DFT results

CrMn3Ni2 (space group Amm2) | DFT-r2SCAN | longest Mn bond length in the first coordination shell 2.533 Å
V2MnSn5Si (space group C2), +1.2% biaxial strain in the (001) plane | DFT-r2SCAN | longest Mn bond length in the first coordination shell 3.187 Å | lattice strain Δd/d0 of the (001) planes -1.523 %
Mn2Al3Ga3 (space group C222), -1.2% (001) biaxial strain | DFT-PBEsol | longest Mn bond length in the first coordination shell 2.700 Å | lattice strain Δd/d0 of the (001) planes 0.756 %
MnFe5CoGe (space group P2/m), +2% biaxial strain in the (100) plane | DFT-r2SCAN | longest Mn bond length in the first coordination shell 2.962 Å | lattice strain Δd/d0 of the (100) planes -0.865 %
C5Cl3MnO5Sn (space group P21/c), +1% (001) biaxial strain | r2SCAN+rVV10 | longest Mn bond length in the first coordination shell 1.855 Å
Mn3B4 (space group Immm), at a pressure of 16 GPa | DFT-r2SCAN | longest Mn bond length in the first coordination shell 2.315 Å | ΔV/V0 -5.944 %
Mn3Co2Ni7 (space group Pmmm), at a pressure of 4 GPa | DFT-PBEsol | longest Mn bond length in the first coordination shell 2.475 Å | ΔV/V0 -1.925 %
Mn2Ir5Rh5 (space group Pmmm) | DFT-PBEsol | longest Mn bond length in the first coordination shell 2.675 Å
Mn4Cu3Al (space group Immm), at a pressure of 12 GPa | DFT-r2SCAN | longest Mn bond length in the first coordination shell 2.808 Å | ΔV/V0 -5.100 %
AgMnTiS4 (space group Imma), -3% (001) biaxial strain | DFT-r2SCAN | longest Mn bond length in the first coordination shell 2.695 Å | lattice strain Δd/d0 of the (001) planes 4.503 %
NbMnFe (space group Imma), uniaxial strain ∥ [100]: +1% | DFT-r2SCAN | longest Mn bond length in the first coordination shell 2.376 Å | mean transverse strain ε_trans -0.314 %
CdMnSe2 (space group Cm), -1.6% (001) biaxial strain | DFT-r2SCAN | longest Mn bond length in the first coordination shell 2.550 Å | lattice strain Δd/d0 of the (001) planes 1.564 %
MnSn6 (space group Cmcm), at a pressure of 4 GPa | DFT-r2SCAN | longest Mn bond length in the first coordination shell 3.248 Å | ΔV/V0 -6.562 %
Mn5B2 (space group C2/c), uniaxial strain ∥ [010]: +2% | DFT-PBEsol | longest Mn bond length in the first coordination shell 2.128 Å | mean transverse strain ε_trans -0.630 %
Hf2ZrVMn2Si4 (space group Cm), uniaxial strain ∥ [010]: +2.4% | DFT-r2SCAN | longest Mn bond length in the first coordination shell 2.385 Å | mean transverse strain ε_trans -0.797 %
MnPt2Co3 (space group C2/m), uniaxial strain ∥ [010]: -0.75% | DFT-PBEsol | longest Mn bond length in the first coordination shell 2.604 Å | mean transverse strain ε_trans 0.307 %